## orthorhombic AgTeO2(NO3) (Pbcn, #60), (100) surface, top layer O, then O and AgTeON, from the bulk band edges
r2SCAN results
ionization potential: 6.73 eV

## (10-14)-oriented rhombohedral NaDySe2 surface (R-3m, #166), top layer NaDySe2, then NaDySe2, from the bulk band edges
HSE06 results
remark: 4f levels left out
ionization potential: 5.50 eV

## laurionite (Pb(OH)Cl), (101) surface, top layer Cl, then H, from the bulk band edges
HSE06 results
ionization potential: 6.70 eV

## Ba2SiTe4 (P21/m), (010) surface, ending in Te over Ba2SiTe2, from the bulk band edges
r2SCAN+rVV10 results
ionization potential: 5.23 eV

## (101)-oriented orthorhombic Gd5Y3O12 surface (I2_12_12_1, #24), top layer GdO3, then 2 Gd, from the bulk band edges
HSE06 results
ionization potential: 5.54 eV

## ThRu4P12 (Im-3), (110) surface, ending in half a plane of P over P, from the bulk band edges
HSE06 results
ionization potential: 5.01 eV

## (110)-oriented melilite-type Sr2MnSi2O7 surface, top layer SiO, then 2 O, from the bulk band edges
r2SCAN+U results
ionization potential: 5.06 eV

## KNdW2O8 (C2/m), (11-1) surface, ending in O over O, from the bulk band edges
r2SCAN results
remark: 4f levels left out
ionization potential: 7.42 eV

## (101)-oriented tetragonal Zr2Pt2GaBi surface (I-42d, #122), top layer ZrBi, then Pt, from the bulk band edges
r2SCAN results
ionization potential: 4.26 eV

## (110)-oriented monoclinic AgAlTeS surface (Cc, #9), top layer S, then Al, from the bulk band edges
r2SCAN+rVV10 results
ionization potential: 5.82 eV

## (10-10)-oriented trigonal BaZnMnF6 surface (P312, #149), top layer half a plane of BaF2, then Mn, from the bulk band edges
r2SCAN+U results
ionization potential: 5.76 eV

## (111)-oriented thortveitite-type Y2Si2O7 surface, top layer O, then YO, from the bulk band edges
r2SCAN results
ionization potential: 6.61 eV